DFT results

1. BiIr2NbS8 [Pmn2_1, no. 31], 2D sheet, 1 monolayer: r²SCAN+D3(BJ)-ATM (remark: doubtful: it includes the strain energy of another functional's geometry) E_f -0.6 eV per atom